Simulation summary

[B2GP-PLYP-D3(BJ)//ωB97X-D3(BJ)] gas-phase dissociative electron attachment e⁻ + Se(NEt2)(OH) → Se(OH) + NEt2⁻ (remark: not checked against measurements): minimum energy thermochemically required for the reaction at 0 K = 1.57 eV
[CCSD(T)//ωB97X-D3(BJ)] gas-phase dissociative electron attachment e⁻ + Mo(NtBu)(OH) → Mo(OH) + NtBu⁻ (remark: not checked against measurements; some of this molecule's thresholds have a large triples correction): minimum energy thermochemically required for the reaction at 0 K = 4.87 eV